With dielectric-dependent range-separated hybrid r2SCAN, we obtain for a freestanding 2H-phase WSe₂ monolayer with one W atom replaced by Re under 2% in-plane biaxial tension a stable charge state at midgap Fermi level of 1 e, a highest thermodynamically stable charge state of 1 e and a q_min (stable charge states) of -1 e.

With dielectric-dependent range-separated hybrid r2SCAN, we obtain for S substituting for Mo in an isolated 2H-MoS₂ monolayer biaxially compressed by 2% (remark: a charge is only barely stable) a stable charge state at midgap Fermi level of 0.00 e, a highest thermodynamically stable charge state of 1 e and a q_min (stable charge states) of -2 e.